Within SevenNet-0 (machine-learned potential), Zn6S2SeTe3 (space group Cm) is found to have a lowest optical phonon at the zone centre (negative if imaginary) of 40.23 cm⁻¹.